Simulation summary

formula, symmetry, case, theory, remark, result
Cs2TiClBr5, I4mm, "(100) surface, 7.5 Å slab", hybrid DFT (HSE06), -, calculated min. direct gap 3.014 eV
titanium vanadium oxide TiVO3, R32, -, DFT-PBEsol, -, calculated largest gap near EF 0.250 eV; calculated energy separation between the highest filled and lowest empty states 0.250 eV
intermetallic Zr2Ir3Ni3, Pmmm, -, TM, doubtful: it includes the strain energy of another functional's geometry, heat of formation -0.55 eV atom⁻¹
Li2CdCoN2, Cm, -, DFT (r2SCAN), "doubtful: a missing or small moment may come from starting with too little spin, or none", calculated bandgap 0.00 eV
intermetallic MgYAu2, P63/mmc, "(10-10) surface, 8.0 Å slab", DFT (r2SCAN), -, calculated bandgap 0.00 eV
MoCo3Si5, P3m1, -, DFT-PBEsol, -, calculated bandgap 0.00 eV
intermetallic Sr3Mg2, P4/mbm, "strontium-site calcium (4-fold site), 1 in every 18 substituted", DFT (r2SCAN), "doubtful: the k-mesh, or the interpolation on it, may be too coarse", lattice parameter a 9.186 Å; unit-cell edge length c 5.012 Å; average distance from the dopant site to its 4 nearest neighbors 3.602 Å
intermetallic Ba2Mg6In, C2/m, "(100) surface, 15.9 Å slab", r2SCAN+D3(BJ), -, E_surf 0.59 J m⁻²
InGaCrAlO6, R3, -, DFT (r2SCAN), -, νH 0.284; polycrystalline longitudinal elastic wave velocity vl 7.825 km/s; S-wave velocity of the polycrystalline material 4.294 km/s; θD from elastic constants 661.5 K
GaAl4PAs4, P1, "arsenic-site silicon (site 4 of 4), 1 in every 12 substituted", DFT-PBEsol, doubtful, substitutional energy 2.06 eV
MnPd14Au, P4/mmm, -, TASK, -, density of electronic states g(E) within roughly 0.4 eV on either side of the Fermi level 1.146 states/eV per atom; DOS spin polarization near EF -24.80 %; maximum atom-resolved spin moment 4.365 Bohr magnetons
intermetallic Ta5W4Ru, P4/mmm, -, SCAN+rVV10, doubtful: it includes the strain energy of another functional's geometry, heat of formation -0.20 eV atom⁻¹